Calculated properties

Within DFT-HSE06, trigonal ZnCd$_5$O$_6$ in P31m is found to have a volume of 15.5 Å³/atom.
Within optB88-vdW, a substitutional nickel impurity at the iron site (NiFe) in orthorhombic Fe$_2$AlB$_2$ in Cmmm (1-in-10 replacement) (remark: doubtful: it includes the strain energy of another functional's geometry) is found to have a substitution energy of 0.46 eV.
A neutral ruthenium-on-niobium antisite (RuNb) in tetragonal YNb$_2$Ru$_3$ in P4/mmm (supercell size: 24 atoms) was studied in DFT-r2SCAN, where its mean outward shift of the defect site's first shell of neighbours equals 0.045 Å and its largest shift of a host atom equals 0.221 Å.
A substitutional gallium impurity at the germanium site (GaGe) in orthorhombic perovskite ZnGeO$_3$ (1-in-8 replacement) was studied in DFT-PBEsol, where its substitution energy equals 1.27 eV.
The (010) surface of Ca5S4Se in C2/m (8.0 Å film) was studied in PBEsol+D3, where its electron affinity equals 1.94 eV.
Sr2AgSbO6 in I4/m was studied in DFT-r2SCAN, where its bulk modulus equals 126 GPa.
Within DFT-HSE06, a neutral sulfur vacancy (VS) in orthorhombic Cd$_3$STe$_2$ in Imm2 (30-atom host supercell, chemical potentials taken from the elemental phases) (remark: doubtful: it includes the strain energy of another functional's geometry) is found to have a formation energy of 2.80 eV.
A substitutional lutetium impurity at the lanthanum site (LuLa) in orthorhombic LaCN$_2$F in Cmcm (1-in-6 replacement) was studied in DFT (LDA) (remark: doubtful: it includes the strain energy of another functional's geometry), where its substitution energy equals 0.69 eV.
the (010) monoclinic Ga$_3$Al$_2$As$_3$Sb$_2$ surface in Cm (8.3 Å thick film) was studied in DFT-r2SCAN, where its surface energy equals 0.65 J/m2.
Bi substituting for Si in A15 Nb3Si in Pm-3n (25% Bi) was studied in rVV10, where its density of states within about 0.4 eV of the Fermi level equals 1.038 states/eV per atom.
A neutral phosphorus-on-indium antisite (PIn) (next to 1 N) in orthorhombic In$_4$NP$_3$ in Pmm2 (supercell size: 32 atoms) was studied in DFT-r2SCAN (remark: doubtful: the result may have an error that comes from the set-up or the analysis), where its mean outward shift of the defect site's first shell of neighbours equals -0.157 Å.
Within DFT-r2SCAN, a neutral zinc-on-copper antisite (ZnCu) (13-fold site) in hexagonal Cu$_7$Zn$_2$ in P$\bar{6}$2m (27-atom cell, Zn-rich growth conditions) is found to have a formation energy of -0.13 eV.
the (110) tetragonal GeTe$_2$ surface in I$\bar{4}$2d (12.4 Å thick film) was studied in HSE12, where its calculated band gap equals 0.80 eV. Experiment gives GeTe2 (phase not stated) an optical gap of 0.84 eV (film, annealed at 80 °C, partly crystallised, Tauc plot).
A substitutional aluminum impurity at the gallium site (AlGa) in tetragonal Sc$_2$ZnGa in P4/mmm (1-in-8 replacement) was studied in r²SCAN+SOC, where its density of states within about 0.4 eV of the Fermi level equals 0.579 states/eV per atom.
the (11$\bar{2}$0) rhombohedral InAl$_4$P$_4$As surface in R3m (7.9 Å thick film) was studied in DFT-HSE06, where its calculated band gap equals 2.04 eV.
A substitutional germanium impurity at the carbon site (GeC) in tetragonal Si$_2$C in I4$_1$/amd (1-in-10 replacement) was studied in EV93, where its density of states within about 0.4 eV of the Fermi level equals 0.119 states/eV per atom.